Relaxed structures from a DFT study of the reaction O-H* + Sn(NMe2)4 → O-Sn(NMe2)3* + HNMe2 (first ligand exchange) on hydroxylated monoclinic ZrO2(-111), with 4.5 bridging OH per nm²

They can include metastable forms, forms that only their symmetry keeps from distorting, and reference structures, such as a clean host or a free molecule. Many lattices were held, and may come from another functional. Learned potentials proposed many of the starting structures, and made any amorphous part.

A slab (8 C, 36 H, 4 N, 78 O, 1 Sn and 36 Zr atoms), relaxed in r2SCAN+rVV10 with the first 45 atoms held:
163
Lattice="11.9703 0 0 -4.9808 11.1149 0 0 0 30" pbc="T T F"
H 0.136 2.003 6.001
H 6.455 5.707 6.001
H 0.808 9.414 6
H 7.439 2.711 6.131
H 1.79 6.416 6.131
H -3.862 10.115 6.135
O -0.314 2.757 6.399
O 6.005 6.461 6.4
O 0.357 10.167 6.4
O 7.946 3.331 6.665
O 2.297 7.037 6.664
O -3.355 10.739 6.665
O 10.665 0.424 7.316
O 5.014 4.129 7.315
O -0.636 7.834 7.316
O 4.149 0.677 7.63
O 8.146 0.699 7.563
Zr 9.684 2.355 7.648
O -1.501 4.382 7.631
O 2.496 4.404 7.561
Zr 4.033 6.059 7.648
O -3.155 8.109 7.562
O 4.819 8.087 7.63
Zr -1.617 9.764 7.648
Zr 3.741 2.632 8.046
Zr -1.91 6.337 8.046
Zr 4.411 10.042 8.046
Zr 6.226 0.108 8.101
Zr 0.575 3.813 8.1
Zr 6.894 7.518 8.101
O 1.751 2.014 8.175
O 8.07 5.719 8.178
O 2.42 9.424 8.178
Zr 0.501 0.4 8.405
Zr 6.821 4.106 8.405
Zr 1.17 7.811 8.405
O 5.89 2.14 8.743
O 0.24 5.845 8.743
O 6.559 9.55 8.743
O -0.659 2.231 9.026
O 5.661 5.936 9.027
O 0.01 9.641 9.027
O 8.57 3.07 9.241
O 2.919 6.775 9.241
O -2.731 10.48 9.241
O 3.788 2.993 10.015
O -1.835 6.723 9.982
O 4.46 10.437 9.978
O 6.67 0.218 10.321
O 1.051 3.883 10.346
O 7.345 7.593 10.293
O 0.254 0.328 10.544
O 6.56 4.013 10.547
O 0.912 7.717 10.55
Zr 6.222 9.445 10.836
Zr 5.536 2.046 10.885
Zr -0.075 5.726 10.852
O -1.399 4.174 11.013
O 4.916 7.882 11.033
O 4.237 0.454 11.05
Zr -0.276 2.34 11.17
Zr 6.038 6.033 11.153
Zr 0.403 9.751 11.156
Zr 8.618 3.566 11.258
Zr 2.97 7.258 11.255
Zr -2.682 10.942 11.289
O 9.728 1.758 11.398
O 4.078 5.422 11.403
Zr -2.878 7.562 11.548
O -1.537 9.13 11.46
Zr 8.42 0.186 11.57
Zr 2.809 3.832 11.654
O 2.46 9.303 11.848
O 1.792 1.835 11.948
O 8.103 5.589 11.865
O 1.661 5.68 12.132
O -4.012 9.388 12.053
O 7.295 2.008 12.156
O -1.113 6.572 12.441
O 5.227 10.413 12.397
O 4.567 2.878 12.524
O -0.224 2.799 13.195
O 6.07 6.437 13.161
O 0.496 10.306 13.186
O 8.974 3.695 13.399
O 3.334 7.391 13.376
O -2.41 10.964 13.508
O -3.175 7.462 13.638
O 8.099 0.066 13.688
O 2.425 3.739 13.782
Zr 7.809 5.509 14.015
Zr 2.223 9.198 14.015
Zr 1.506 1.738 14.065
O 0.895 7.607 14.151
Zr 7.815 2.103 14.341
O 6.589 3.862 14.342
Zr 2.08 5.818 14.303
Zr -1.078 7.017 14.372
O 6.323 8.85 14.376
Zr -3.661 9.39 14.351
Zr 5.233 10.681 14.351
O 0.269 0.146 14.574
Zr 4.587 3.33 14.564
O 9.833 1.576 14.739
Zr 4.961 7.283 14.733
Zr -1.347 3.596 14.769
O 4.155 5.279 14.771
Zr -0.615 10.867 14.787
O 0.164 5.252 14.881
O 3.377 1.652 15.033
O -1.539 9.009 14.994
O -2.333 5.522 15.103
O 3.985 9.209 15.149
O 5.985 1.494 15.325
O 6.749 6.457 15.682
O 1.148 9.873 15.677
O 0.396 2.671 15.776
O 8.773 3.237 16.044
O 2.921 6.896 16.007
H 7.276 7.227 16.046
H 0.853 3.457 16.104
O 8.071 8.686 16.297
H 8.415 4.066 16.382
H 2.467 7.657 16.389
H 8.558 1.043 16.549
H 1.605 10.333 16.458
H -3.064 8.527 16.746
H 2.614 3.142 16.97
N 4.715 3.387 16.955
H 2.339 1.3 17.082
H -3.11 10.713 17.11
H 3.197 4.809 17.229
N -1.015 11.036 17.168
H 6.683 4.095 17.293
H 5.438 5.342 17.294
H 4.087 10.657 17.336
C 2.584 0.333 17.504
C 8.479 0.464 17.461
Sn 5.456 1.421 17.519
C 3.379 3.749 17.455
C 5.657 4.318 17.599
H -1.525 9.058 17.652
H 0.201 9.373 17.695
N 7.108 0.115 17.786
C -0.769 9.8 17.929
H 8.966 1.068 18.242
H 3.288 3.618 18.539
H 2.435 0.362 18.59
H 5.593 4.248 18.693
H 2.529 9.45 18.827
H -0.856 9.973 19.01
C 2.157 10.465 19.036
H 1.179 10.397 19.502
N 5.345 1.749 19.576
H 7.427 2.061 19.633
H 3.256 1.731 19.845
H 2.839 10.916 19.77
C 6.539 2.189 20.26
C 4.169 2.025 20.365
H 6.493 3.256 20.547
H 4.07 3.093 20.638
H 6.705 1.616 21.189
H 4.201 1.462 21.315

A slab (8 C, 36 H, 4 N, 78 O, 1 Sn and 36 Zr atoms), relaxed in r2SCAN+rVV10 with the first 45 atoms held:
163
Lattice="11.9703 0 0 -4.9808 11.1149 0 0 0 30" pbc="T T F"
H 0.136 2.003 6.001
H 6.455 5.707 6.001
H 0.808 9.414 6
H 7.439 2.711 6.131
H 1.79 6.416 6.131
H -3.862 10.115 6.135
O -0.314 2.757 6.399
O 6.005 6.461 6.4
O 0.357 10.167 6.4
O 7.946 3.331 6.665
O 2.297 7.037 6.664
O -3.355 10.739 6.665
O 10.665 0.424 7.316
O 5.014 4.129 7.315
O -0.636 7.834 7.316
O 4.149 0.677 7.63
O 8.146 0.699 7.563
Zr 9.684 2.355 7.648
O -1.501 4.382 7.631
O 2.496 4.404 7.561
Zr 4.033 6.059 7.648
O -3.155 8.109 7.562
O 4.819 8.087 7.63
Zr -1.617 9.764 7.648
Zr 3.741 2.632 8.046
Zr -1.91 6.337 8.046
Zr 4.411 10.042 8.046
Zr 6.226 0.108 8.101
Zr 0.575 3.813 8.1
Zr 6.894 7.518 8.101
O 1.751 2.014 8.175
O 8.07 5.719 8.178
O 2.42 9.424 8.178
Zr 0.501 0.4 8.405
Zr 6.821 4.106 8.405
Zr 1.17 7.811 8.405
O 5.89 2.14 8.743
O 0.24 5.845 8.743
O 6.559 9.55 8.743
O -0.659 2.231 9.026
O 5.661 5.936 9.027
O 0.01 9.641 9.027
O 8.57 3.07 9.241
O 2.919 6.775 9.241
O -2.731 10.48 9.241
O 3.791 3.002 10.013
O -1.835 6.725 9.98
O 4.461 10.441 9.975
O 6.672 0.222 10.315
O 1.052 3.881 10.344
O 7.344 7.59 10.29
O 0.258 0.331 10.544
O 6.561 4.013 10.544
O 0.911 7.716 10.549
Zr 6.224 9.444 10.833
Zr 5.536 2.046 10.885
Zr -0.072 5.725 10.851
O 4.234 0.458 11.028
O -1.398 4.171 11.007
O 4.914 7.885 11.03
Zr 0.408 9.751 11.148
Zr -0.276 2.337 11.174
Zr 6.034 6.034 11.152
Zr 8.62 3.566 11.251
Zr 2.965 7.273 11.267
Zr -2.678 10.943 11.291
O 9.729 1.758 11.406
O 4.077 5.428 11.409
Zr -2.878 7.561 11.545
O -1.533 9.127 11.468
Zr 8.413 0.176 11.568
Zr 2.811 3.837 11.65
O 8.099 5.587 11.866
O 2.451 9.311 11.852
O 1.803 1.836 11.953
O -4.012 9.384 12.047
O 1.661 5.677 12.129
O 7.299 2.011 12.154
O -1.126 6.555 12.437
O 5.225 10.412 12.389
O 4.574 2.889 12.525
O -0.206 2.804 13.198
O 6.067 6.443 13.16
O 0.496 10.364 13.154
O 8.987 3.701 13.403
O 3.331 7.398 13.388
O -2.414 10.956 13.508
O -3.176 7.463 13.637
O 8.111 0.082 13.693
O 2.441 3.741 13.79
Zr 7.808 5.518 14.014
Zr 1.542 1.73 14.068
O 0.879 7.597 14.117
Zr 2.176 9.242 14.08
Zr 7.853 2.117 14.322
O 6.592 3.867 14.333
Zr 2.077 5.831 14.299
Zr -3.662 9.399 14.343
Zr 5.239 10.681 14.339
Zr -1.081 7.005 14.366
O 6.324 8.854 14.358
O 0.273 0.155 14.57
Zr 4.585 3.357 14.558
O 9.852 1.583 14.74
Zr 4.953 7.304 14.721
Zr -1.326 3.597 14.766
O 4.15 5.295 14.794
Zr -0.573 10.798 14.806
O 0.164 5.249 14.882
O 3.437 1.639 15.026
O -1.551 8.99 15.008
O -2.336 5.514 15.107
O 3.998 9.227 15.172
O 6.093 1.534 15.421
O 1.111 9.899 15.632
O 6.751 6.472 15.681
O 0.42 2.67 15.778
O 2.874 6.908 16.017
H 7.272 7.24 16.047
O 8.782 3.218 16.068
H 0.869 3.464 16.095
O -3.906 8.737 16.309
H 8.421 4.051 16.393
H 2.396 7.662 16.385
H 8.848 1.066 16.644
H -3.06 8.572 16.735
H 2.585 3.155 16.934
H 2.058 10.501 16.895
N 4.683 3.396 16.973
H 2.407 1.331 17.106
N -0.957 11.066 17.226
H 6.641 4.14 17.298
H 3.16 4.81 17.26
H 5.381 5.367 17.263
H 4.382 10.604 17.31
H -3.045 10.756 17.284
Sn 5.542 1.442 17.421
C 8.75 0.383 17.48
C 3.339 3.744 17.456
C 2.664 0.4 17.597
C 5.61 4.353 17.595
H 0.2 9.343 17.625
N 2.372 11.09 17.71
H -1.54 9.132 17.774
C -0.714 9.823 17.971
H 9.134 0.9 18.361
H 3.215 3.575 18.534
H 2.555 0.519 18.684
H 5.548 4.318 18.691
H 2.917 9.34 18.757
C 2.362 10.269 18.939
H -0.687 9.992 19.057
H 7.862 2.177 19.252
H 1.355 10.039 19.263
N 5.812 1.737 19.464
H 2.856 10.821 19.74
H 3.758 1.687 19.924
C 7.04 2.322 19.956
H 6.957 3.408 20.134
C 4.693 2.101 20.306
H 4.561 3.192 20.421
H 7.333 1.863 20.916
H 4.842 1.693 21.319

A slab (8 C, 36 H, 4 N, 78 O, 1 Sn and 36 Zr atoms), relaxed in r2SCAN+rVV10 with the first 45 atoms held:
163
Lattice="11.9703 0 0 -4.9808 11.1149 0 0 0 30" pbc="T T F"
H 0.136 2.003 6.001
H 6.455 5.707 6.001
H 0.808 9.414 6
H 7.439 2.711 6.131
H 1.79 6.416 6.131
H -3.862 10.115 6.135
O -0.314 2.757 6.399
O 6.005 6.461 6.4
O 0.357 10.167 6.4
O 7.946 3.331 6.665
O 2.297 7.037 6.664
O -3.355 10.739 6.665
O 10.665 0.424 7.316
O 5.014 4.129 7.315
O -0.636 7.834 7.316
O 4.149 0.677 7.63
O 8.146 0.699 7.563
Zr 9.684 2.355 7.648
O -1.501 4.382 7.631
O 2.496 4.404 7.561
Zr 4.033 6.059 7.648
O -3.155 8.109 7.562
O 4.819 8.087 7.63
Zr -1.617 9.764 7.648
Zr 3.741 2.632 8.046
Zr -1.91 6.337 8.046
Zr 4.411 10.042 8.046
Zr 6.226 0.108 8.101
Zr 0.575 3.813 8.1
Zr 6.894 7.518 8.101
O 1.751 2.014 8.175
O 8.07 5.719 8.178
O 2.42 9.424 8.178
Zr 0.501 0.4 8.405
Zr 6.821 4.106 8.405
Zr 1.17 7.811 8.405
O 5.89 2.14 8.743
O 0.24 5.845 8.743
O 6.559 9.55 8.743
O -0.659 2.231 9.026
O 5.661 5.936 9.027
O 0.01 9.641 9.027
O 8.57 3.07 9.241
O 2.919 6.775 9.241
O -2.731 10.48 9.241
O 3.797 3.005 9.986
O -1.86 6.704 9.991
O 4.472 10.429 9.998
O 6.691 0.19 10.319
O 1.025 3.9 10.31
O 7.353 7.604 10.337
O 0.243 0.318 10.547
O 6.568 4.016 10.546
O 0.912 7.724 10.546
Zr 5.567 2.023 10.842
Zr -0.092 5.733 10.84
Zr 6.211 9.462 10.891
O 4.251 0.467 11.026
O 4.917 7.875 11.031
O -1.41 4.167 11.051
Zr -0.276 2.338 11.168
Zr 6.041 6.041 11.16
Zr 0.395 9.749 11.163
Zr 8.616 3.539 11.28
Zr 2.968 7.256 11.256
Zr -2.679 10.965 11.251
O 9.745 1.735 11.439
O 4.085 5.433 11.391
O -1.567 9.134 11.402
Zr 8.457 0.142 11.611
Zr 2.776 3.867 11.577
Zr -2.88 7.568 11.59
O 1.791 1.876 11.864
O 8.097 5.554 11.909
O 2.459 9.286 11.885
O 7.297 1.978 12.117
O 1.642 5.69 12.106
O -3.996 9.417 12.127
O 4.568 2.936 12.431
O -1.105 6.602 12.436
O 5.226 10.321 12.499
O -0.196 2.824 13.189
O 6.076 6.476 13.194
O 0.429 10.188 13.179
O 3.315 7.326 13.376
O -2.323 11.079 13.392
O 8.925 3.633 13.501
O 8.123 0.051 13.727
O 2.448 3.749 13.68
O -3.234 7.456 13.688
Zr 1.529 1.77 14.007
Zr 7.812 5.473 14.043
Zr 2.172 9.171 14.007
O 0.25 0.191 14.332
Zr 7.723 2.01 14.346
Zr 2.137 5.785 14.32
O 0.938 7.58 14.308
Zr -3.553 9.5 14.313
Zr 4.579 3.246 14.381
Zr -1.056 6.976 14.369
O 6.613 3.839 14.527
Zr 5.24 10.722 14.56
O 5.727 1.436 14.68
Zr -1.27 3.61 14.786
O 4.182 5.219 14.794
Zr 4.959 7.247 14.767
O -1.477 8.912 14.773
O 6.499 8.897 14.844
Zr -0.693 10.951 14.775
O 9.808 1.671 14.926
O 0.205 5.198 14.863
O 3.978 9.123 15.024
O 3.292 1.785 15.147
O -2.329 5.472 15.067
O 0.464 2.574 15.751
O 6.697 6.341 15.771
O 1.1 10.046 15.751
O 3.011 6.839 16.038
O -2.571 10.552 16.024
H 1.647 10.777 16.083
H 1.015 3.235 16.186
H 7.188 7.057 16.192
H 2.025 0.23 16.416
H 2.545 7.593 16.42
O 7.824 1.517 16.461
H 7.83 3.926 16.8
H 7.011 1.677 16.955
H 0.234 0.113 17.131
N 9.929 3.619 17.139
H 6.819 9.502 17.134
N 5.165 10.794 17.056
H 8.756 5.371 17.194
C 8.643 4.31 17.416
H 3.245 9.93 17.355
H -1.036 5.418 17.535
H 4.595 8.805 17.504
C 6.53 10.485 17.518
C 4.268 9.829 17.721
H -0.034 3.979 17.772
Sn 9.615 1.611 17.872
C -1.033 4.384 17.901
H 0.757 2.185 18.081
H 6.833 0.139 18.463
H 8.355 4.211 18.47
H 6.608 10.473 18.61
H 6.059 1.701 18.849
H 4.277 9.955 18.814
H -1.25 4.393 18.976
C 0.553 1.888 19.111
C 6.836 0.973 19.169
H 1.143 0.971 19.295
N 8.147 1.554 19.315
N 11.114 1.673 19.343
H 0.962 2.665 19.781
H 6.488 0.572 20.133
H 7.419 3.312 20.272
C 8.174 2.515 20.398
H 9.157 2.986 20.477
H 11.547 0.039 20.636
C 10.931 0.958 20.589
H 9.889 0.669 20.731
H 11.233 1.578 21.45
H 7.961 2.028 21.364

A slab (8 C, 36 H, 4 N, 78 O, 1 Sn and 36 Zr atoms), relaxed in r2SCAN+rVV10 with the first 45 atoms held:
163
Lattice="11.9703 0 0 -4.9808 11.1149 0 0 0 30" pbc="T T F"
H 0.136 2.003 6.001
H 6.455 5.707 6.001
H 0.808 9.414 6
H 7.439 2.711 6.131
H 1.79 6.416 6.131
H -3.862 10.115 6.135
O -0.314 2.757 6.399
O 6.005 6.461 6.4
O 0.357 10.167 6.4
O 7.946 3.331 6.665
O 2.297 7.037 6.664
O -3.355 10.739 6.665
O 10.665 0.424 7.316
O 5.014 4.129 7.315
O -0.636 7.834 7.316
O 4.149 0.677 7.63
O 8.146 0.699 7.563
Zr 9.684 2.355 7.648
O -1.501 4.382 7.631
O 2.496 4.404 7.561
Zr 4.033 6.059 7.648
O -3.155 8.109 7.562
O 4.819 8.087 7.63
Zr -1.617 9.764 7.648
Zr 3.741 2.632 8.046
Zr -1.91 6.337 8.046
Zr 4.411 10.042 8.046
Zr 6.226 0.108 8.101
Zr 0.575 3.813 8.1
Zr 6.894 7.518 8.101
O 1.751 2.014 8.175
O 8.07 5.719 8.178
O 2.42 9.424 8.178
Zr 0.501 0.4 8.405
Zr 6.821 4.106 8.405
Zr 1.17 7.811 8.405
O 5.89 2.14 8.743
O 0.24 5.845 8.743
O 6.559 9.55 8.743
O -0.659 2.231 9.026
O 5.661 5.936 9.027
O 0.01 9.641 9.027
O 8.57 3.07 9.241
O 2.919 6.775 9.241
O -2.731 10.48 9.241
O 3.789 2.994 10.015
O -1.835 6.724 9.981
O 4.46 10.438 9.977
O 6.671 0.218 10.322
O 1.051 3.883 10.345
O 7.345 7.593 10.293
O 0.254 0.329 10.543
O 6.56 4.012 10.547
O 0.913 7.718 10.549
Zr 6.222 9.445 10.836
Zr 5.536 2.046 10.886
Zr -0.074 5.726 10.852
O 4.237 0.454 11.049
O -1.399 4.175 11.012
O 4.916 7.883 11.033
Zr -0.276 2.34 11.169
Zr 6.038 6.033 11.153
Zr 0.403 9.75 11.156
Zr 8.618 3.566 11.257
Zr 2.97 7.258 11.255
Zr -2.682 10.942 11.288
O 9.728 1.758 11.397
O 4.079 5.422 11.402
Zr -2.878 7.562 11.548
O -1.537 9.13 11.459
Zr 8.419 0.186 11.571
Zr 2.81 3.833 11.654
O 2.46 9.302 11.849
O 1.792 1.835 11.948
O 8.103 5.589 11.864
O 1.662 5.679 12.13
O -4.011 9.388 12.052
O 7.296 2.007 12.157
O -1.114 6.572 12.44
O 5.226 10.413 12.396
O 4.567 2.878 12.526
O -0.222 2.801 13.194
O 6.069 6.435 13.16
O 0.495 10.306 13.186
O 8.973 3.694 13.399
O 3.334 7.389 13.377
O -2.408 10.965 13.508
O -3.176 7.461 13.637
O 8.098 0.065 13.69
O 2.427 3.74 13.782
Zr 7.809 5.508 14.016
Zr 2.223 9.197 14.016
Zr 1.507 1.739 14.064
O 0.894 7.607 14.145
Zr 7.815 2.103 14.342
O 6.588 3.86 14.344
Zr 2.079 5.818 14.305
Zr -3.661 9.39 14.35
Zr 5.233 10.68 14.35
Zr -1.078 7.017 14.371
O 6.324 8.848 14.37
O 0.269 0.146 14.569
Zr 4.586 3.329 14.567
O 9.835 1.576 14.734
Zr 4.963 7.282 14.731
Zr -1.345 3.597 14.768
O 4.155 5.279 14.777
Zr -0.615 10.866 14.787
O 0.162 5.252 14.876
O 3.375 1.653 15.036
O -1.54 9.008 14.993
O -2.333 5.521 15.101
O 3.987 9.207 15.149
O 5.982 1.494 15.329
O 6.75 6.456 15.681
O 1.147 9.871 15.678
O 0.398 2.67 15.774
O 8.778 3.234 16.045
O 2.908 6.893 16.01
H 7.276 7.227 16.046
H 0.86 3.445 16.119
O 8.066 8.685 16.297
H 8.42 4.062 16.389
H 2.449 7.652 16.392
H 8.549 1.036 16.539
H 1.603 10.332 16.459
H -3.073 8.527 16.752
H 2.614 3.104 17.05
N 4.711 3.383 16.965
H 2.313 1.266 17.05
H 3.177 4.787 17.247
H -3.11 10.676 17.153
N -1.02 11.029 17.169
H 6.676 4.118 17.256
H 5.412 5.344 17.314
H 4.083 10.657 17.334
C 2.577 0.32 17.508
C 8.474 0.463 17.455
Sn 5.45 1.416 17.522
C 3.383 3.736 17.494
C 5.658 4.319 17.596
H -1.515 9.046 17.65
H 0.207 9.377 17.706
N 7.104 0.113 17.786
C -0.769 9.795 17.933
H 8.961 1.075 18.23
H 2.441 0.392 18.594
H 3.33 3.633 18.584
H 5.626 4.233 18.691
H 2.511 9.436 18.813
H -0.865 9.968 19.013
C 2.159 10.455 19.031
H 1.186 10.402 19.511
N 5.333 1.732 19.583
H 7.417 2.038 19.635
H 2.859 10.893 19.757
H 3.245 1.715 19.869
C 6.531 2.162 20.266
C 4.164 1.998 20.385
H 6.489 3.227 20.562
H 4.071 3.062 20.673
H 6.698 1.582 21.19
H 4.202 1.422 21.327

A slab (8 C, 36 H, 4 N, 78 O, 1 Sn and 36 Zr atoms), relaxed in r2SCAN+rVV10 with the first 45 atoms held:
163
Lattice="11.9703 0 0 -4.9808 11.1149 0 0 0 30" pbc="T T F"
H 0.136 2.003 6.001
H 6.455 5.707 6.001
H 0.808 9.414 6
H 7.439 2.711 6.131
H 1.79 6.416 6.131
H -3.862 10.115 6.135
O -0.314 2.757 6.399
O 6.005 6.461 6.4
O 0.357 10.167 6.4
O 7.946 3.331 6.665
O 2.297 7.037 6.664
O -3.355 10.739 6.665
O 10.665 0.424 7.316
O 5.014 4.129 7.315
O -0.636 7.834 7.316
O 4.149 0.677 7.63
O 8.146 0.699 7.563
Zr 9.684 2.355 7.648
O -1.501 4.382 7.631
O 2.496 4.404 7.561
Zr 4.033 6.059 7.648
O -3.155 8.109 7.562
O 4.819 8.087 7.63
Zr -1.617 9.764 7.648
Zr 3.741 2.632 8.046
Zr -1.91 6.337 8.046
Zr 4.411 10.042 8.046
Zr 6.226 0.108 8.101
Zr 0.575 3.813 8.1
Zr 6.894 7.518 8.101
O 1.751 2.014 8.175
O 8.07 5.719 8.178
O 2.42 9.424 8.178
Zr 0.501 0.4 8.405
Zr 6.821 4.106 8.405
Zr 1.17 7.811 8.405
O 5.89 2.14 8.743
O 0.24 5.845 8.743
O 6.559 9.55 8.743
O -0.659 2.231 9.026
O 5.661 5.936 9.027
O 0.01 9.641 9.027
O 8.57 3.07 9.241
O 2.919 6.775 9.241
O -2.731 10.48 9.241
O 3.789 2.996 10.014
O -1.837 6.726 9.983
O 4.462 10.437 9.976
O 6.67 0.217 10.319
O 1.051 3.886 10.345
O 7.347 7.592 10.294
O 0.254 0.328 10.544
O 6.561 4.013 10.547
O 0.911 7.717 10.549
Zr 6.225 9.443 10.834
Zr 5.535 2.046 10.886
Zr -0.077 5.728 10.854
O 4.235 0.455 11.046
O -1.399 4.174 11.012
O 4.918 7.881 11.031
Zr -0.275 2.341 11.169
Zr 6.038 6.034 11.153
Zr 0.402 9.751 11.154
Zr 8.619 3.562 11.255
Zr 2.97 7.257 11.253
Zr -2.684 10.944 11.289
O 9.731 1.753 11.398
O 4.081 5.423 11.405
O -1.54 9.132 11.46
Zr 8.418 0.183 11.566
Zr -2.878 7.565 11.555
Zr 2.81 3.834 11.654
O 2.462 9.3 11.844
O 1.792 1.839 11.946
O 8.105 5.587 11.864
O 1.662 5.681 12.131
O -4.015 9.387 12.058
O 7.296 2.005 12.153
O -1.118 6.574 12.446
O 5.226 10.4 12.396
O 4.569 2.879 12.524
O -0.222 2.801 13.195
O 6.075 6.442 13.165
O 0.503 10.315 13.176
O 8.977 3.687 13.395
O 3.34 7.39 13.376
O -2.412 10.977 13.506
O 8.101 0.065 13.683
O -3.187 7.46 13.651
O 2.429 3.745 13.781
Zr 7.821 5.496 14.005
Zr 2.219 9.199 14.013
Zr 1.508 1.742 14.065
O 0.898 7.602 14.141
Zr 7.816 2.098 14.34
O 6.592 3.86 14.336
Zr 2.08 5.817 14.307
Zr 5.232 10.682 14.343
Zr -1.077 7.017 14.38
O 6.326 8.851 14.429
Zr -3.64 9.395 14.363
O 0.267 0.147 14.563
Zr 4.592 3.33 14.568
O 9.832 1.571 14.745
Zr 4.959 7.283 14.724
Zr -1.343 3.594 14.77
O 4.163 5.28 14.784
Zr -0.614 10.872 14.779
O 0.169 5.251 14.886
O -1.528 9.009 14.94
O 3.38 1.66 15.027
O -2.331 5.51 15.093
O 3.982 9.21 15.147
O 5.991 1.492 15.321
O 6.775 6.448 15.694
O 1.142 9.872 15.667
O 0.394 2.667 15.776
O 8.776 3.236 16.042
O 2.92 6.9 16.008
H 0.849 3.445 16.124
H 7.353 7.157 16.054
H 8.42 4.066 16.382
H 2.464 7.662 16.389
O -3.791 8.867 16.364
H 1.605 10.332 16.453
H 8.581 1.127 16.647
H 7.331 9.072 16.771
H 2.631 3.224 16.947
N 4.74 3.374 16.963
H 2.397 1.392 17.115
H -3.13 10.823 17.131
N -1.034 11.037 17.146
H 6.73 4.003 17.325
H 3.281 4.848 17.28
H 5.539 5.303 17.289
H 4.088 10.652 17.273
C 2.597 0.407 17.518
C 8.484 0.446 17.486
Sn 5.453 1.39 17.52
C 3.416 3.775 17.466
C 5.71 4.274 17.61
H -1.699 9.103 17.563
H 0.066 9.272 17.597
N 7.107 0.076 17.758
C -0.871 9.754 17.863
H 8.963 0.954 18.339
H 3.304 3.6 18.542
H 2.479 0.429 18.609
H 5.629 4.219 18.703
H 2.537 9.372 18.721
H -0.922 9.902 18.951
C 2.121 10.362 18.966
H 1.123 10.233 19.373
N 5.377 1.708 19.582
H 7.469 1.957 19.605
H 2.749 10.793 19.757
H 3.294 1.761 19.899
C 6.595 2.128 20.238
C 4.227 2.047 20.386
H 6.587 3.202 20.5
H 4.167 3.126 20.624
H 6.753 1.573 21.179
H 4.266 1.516 21.353

A slab (8 C, 36 H, 4 N, 78 O, 1 Sn and 36 Zr atoms), relaxed in r2SCAN+rVV10 with the first 45 atoms held:
163
Lattice="11.9703 0 0 -4.9808 11.1149 0 0 0 30" pbc="T T F"
H 0.136 2.003 6.001
H 6.455 5.707 6.001
H 0.808 9.414 6
H 7.439 2.71 6.131
H 1.79 6.416 6.131
H -3.862 10.115 6.135
O -0.314 2.757 6.399
O 6.005 6.461 6.4
O 0.357 10.167 6.4
O 7.946 3.331 6.665
O 2.297 7.037 6.664
O -3.355 10.739 6.665
O 10.665 0.424 7.316
O 5.014 4.129 7.315
O -0.636 7.834 7.316
O 4.15 0.677 7.63
O 8.146 0.699 7.563
Zr 9.684 2.355 7.648
O -1.501 4.382 7.631
O 2.496 4.404 7.561
Zr 4.033 6.059 7.648
O -3.154 8.109 7.562
O 4.819 8.087 7.63
Zr -1.617 9.764 7.648
Zr 3.741 2.632 8.046
Zr -1.91 6.337 8.046
Zr 4.411 10.042 8.046
Zr 6.226 0.108 8.101
Zr 0.575 3.813 8.1
Zr 6.894 7.518 8.101
O 1.75 2.014 8.175
O 8.07 5.719 8.178
O 2.42 9.424 8.178
Zr 0.501 0.4 8.405
Zr 6.821 4.106 8.405
Zr 1.17 7.811 8.405
O 5.89 2.14 8.743
O 0.24 5.845 8.743
O 6.559 9.55 8.743
O -0.659 2.231 9.026
O 5.661 5.936 9.027
O 0.01 9.641 9.027
O 8.57 3.07 9.241
O 2.919 6.775 9.241
O -2.731 10.48 9.24
O 3.787 2.995 10
O -1.844 6.724 9.989
O 4.465 10.428 9.978
O 6.672 0.205 10.312
O 1.04 3.889 10.335
O 7.35 7.594 10.305
O 0.25 0.323 10.543
O 6.56 4.016 10.546
O 0.911 7.72 10.548
Zr 5.55 2.031 10.85
Zr 6.232 9.441 10.839
Zr -0.087 5.738 10.856
O -1.397 4.173 11.025
O 4.92 7.876 11.036
O 4.241 0.458 11.055
Zr -0.282 2.335 11.176
Zr 6.038 6.036 11.165
Zr 0.397 9.748 11.166
Zr 8.619 3.563 11.258
Zr 2.972 7.254 11.255
Zr -2.685 10.948 11.296
O 9.733 1.746 11.401
O 4.079 5.419 11.405
O -1.548 9.137 11.449
Zr 8.424 0.174 11.566
Zr 2.773 3.847 11.613
Zr -2.876 7.571 11.572
O 2.462 9.289 11.85
O 1.775 1.841 11.936
O 8.109 5.586 11.875
O 7.297 2.002 12.118
O 1.653 5.69 12.126
O -4.008 9.396 12.075
O 5.23 10.381 12.404
O 4.542 2.882 12.463
O -1.103 6.602 12.455
O -0.244 2.784 13.215
O 6.081 6.45 13.181
O 0.475 10.251 13.193
O 8.99 3.669 13.394
O 3.343 7.369 13.39
O -2.375 11.016 13.53
O 8.107 0.055 13.665
O 2.425 3.733 13.724
O -3.181 7.464 13.674
Zr 7.834 5.487 14.015
Zr 2.218 9.19 14.006
Zr 1.498 1.742 14.078
O 0.922 7.592 14.23
Zr 7.782 2.093 14.32
O 6.589 3.882 14.275
Zr 2.097 5.788 14.322
Zr 4.592 3.26 14.409
Zr -1.066 7.021 14.399
Zr -3.599 9.409 14.391
Zr 5.232 10.668 14.357
O 0.266 0.141 14.526
O 6.339 8.834 14.512
O 9.808 1.539 14.823
Zr -1.358 3.566 14.792
O 4.172 5.211 14.797
Zr 4.961 7.253 14.753
Zr -0.556 10.965 14.823
O 5.868 1.507 14.917
O 0.176 5.226 14.881
O -1.5 9.019 14.956
O 3.322 1.712 15.124
O -2.322 5.497 15.104
O 3.968 9.201 15.164
O 6.754 6.367 15.748
O 1.19 9.952 15.684
O 0.38 2.637 15.797
O 8.661 3.217 16.036
O 2.978 6.846 16.03
H 7.32 7.058 16.138
H 0.877 3.352 16.213
H 8.236 4.014 16.38
H 2.524 7.622 16.383
O -3.759 9.027 16.41
H 1.767 10.405 16.365
H 5.764 3.946 16.644
H 7.323 9.178 16.75
H 4.199 3.076 16.933
H 1.949 0.021 17.304
N -0.926 10.962 17.306
C 5.043 3.595 17.405
H -0.127 9.001 17.424
H -1.901 9.097 17.443
H 9.435 0.18 17.522
H 2.804 1.564 17.479
H 8.436 1.629 17.585
C 2.808 0.514 17.768
C -0.982 9.558 17.81
H 4.633 4.505 17.865
H 3.52 9.134 17.863
N 2.425 10.912 17.886
C 8.586 0.649 18.041
Sn 5.631 0.731 18.42
N 5.641 2.743 18.403
H 1.831 8.932 18.351
C 2.702 9.586 18.439
H 7.531 3.73 18.57
H 2.694 0.429 18.859
H -0.991 9.529 18.909
H 8.879 0.774 19.096
C 6.671 3.411 19.179
H 3.011 9.621 19.495
H 6.253 4.308 19.659
H 7.042 2.754 19.971
N 5.305 0.419 20.403
H 0.981 9.532 20.477
H 4.411 2.308 20.617
C 0.419 10.254 21.069
C 4.5 1.361 21.155
H -0.572 9.816 21.279
H 3.484 0.979 21.353
H 0.933 10.36 22.038
H 4.964 1.567 22.133
